Calculations on CuBeAlSi2S7 (P6_1, No. 169) with DFT (r2SCAN) yield a misfit strain ε on the GaAs(111) substrate (optimal simple match with symmetry preserved) of 2.2 %.